Calculated properties

HfCuNiAl [F-43m, No. 216] was studied in r²SCAN, where its volume per atom equals 14.2 A^3/atom.
Within HSE12s, ordered Si$_{0.5}$Ge$_{0.125}$Sn$_{0.375}$ [P2, No. 3] (remark: doubtful) is found to have a calculated VBM–CBM gap of 0.24 eV.
TaCr2Mn [F-43m] (+2.4% biaxial strain in the (111) plane) was studied in HSE06, where its volume per atom equals 13.0 A^3/atom.
Mg4Pt3AuAl2 [C2] was studied in HISS, where its calculated VBM–CBM gap equals 0.00 eV.
KNaMg2Ge4O10F2 [C2/m] was studied in r²SCAN, where its volume per atom equals 13.4 A^3/atom.
Within HSE06, Ru$_5$Ga [Cmmm, No. 65] (lattice parameters set to Fe$_5$Ga values) is found to have a density of electronic states g(E) within roughly 0.2 eV on either side of the Fermi level of 0.709 states/eV per atom.
Within LDA, CsRbAgSb [Ama2, No. 40] (remark: doubtful: it includes the strain energy of another functional's geometry) is found to have a formation energy per atom of -0.37 eV per atom.
In2GaAlAsSb3 [Cm] was studied in PBEsol+D3(BJ) (remark: doubtful: it includes the strain energy of another functional's geometry), where its formation energy referenced to the Cm phases of Ga$_3$AlAsSb$_3$ and In$_3$AlAsSb$_3$ equals -5.270 meV/atom.
SrGe$_2$I$_6$ [C2/m, No. 12] was studied in SOGGA, where its calculated lowest direct band-gap energy E$_{dir}$ equals 2.340 eV.
Within LDA, SrMn$_2$As$_2$ [P-3m1, No. 164] (lattice parameters set to SrMn$_2$P$_2$ values) is found to have a magnetization M of 0.64 Bohr magnetons per atom.
CaScPt$_2$Zn [I-4m2, No. 119] was studied in r²SCAN, where its volume per atom equals 20.1 A^3/atom.
Within PBEsol, RuPtZnAl [F-43m] is found to have a density of electronic states g(E) within roughly 0.2 eV on either side of the Fermi level of 0.296 states/eV per atom, an average Fermi velocity of 7.724 10⁵ m/s, a G$_H$ of 104.8 GPa, an E$_{VRH}$ of 270.6 GPa, a second-order elastic constant C$_{11}$ of 327.6 GPa and a second-order elastic constant C$_{12}$ of 159.9 GPa.